Computed values

Task: estimate the r²SCAN+rVV10 result for the reaction O-H* + Mn(EtCp)2 → O-Mn(EtCp)* + EtCpH (Mn(EtCp)2 = bis(ethylcyclopentadienyl)manganese) on amorphous SiO2 surface with an OH density of 4.1 nm⁻² (supercell area of 1.45 nm²) (remark: one patch of a glass that a learned potential made; the slab has a lower form).
Answer: H-C distance at the transition state (a bond that the reaction forms) 1.42 Å, Mn-O distance at the transition state (a bond that the reaction forms) 2.12 Å, O-H distance at the transition state (a bond that the reaction breaks) 1.22 Å, Mn-C distance at the transition state (a bond that the reaction breaks, shortest of 5) 2.27 Å, Mn-C distance at the transition state (a bond that the reaction breaks, longest of 5) 3.14 Å and lower bound on the transition state's imaginary frequency 1010 cm-1

Q: What does r²SCAN+rVV10 give for the reaction HfCp(NMe2)3 → C11H22HfN3* + H* (by C-H scission; HfCp(NMe2)3 = (cyclopentadienyl)tris(dimethylamido)hafnium) at a full inhibitor layer of butyl(dimethylamino)dimethylsilane (bound by SiMe2(nBu)(NMe2) → SiC8H20N* + ½ H2; 1.9 per nm²) on bare Ru(0001) (1.57 nm² cell) (remark: the inhibitors move aside, over an unknown barrier)?
A: The Bader charge of the reacting Ru atom at the transition state is -0.06 e, the Bader charge of the reacting C atom at the transition state is 0.40 e and the Bader charge of the reacting H atom at the transition state is -0.17 e.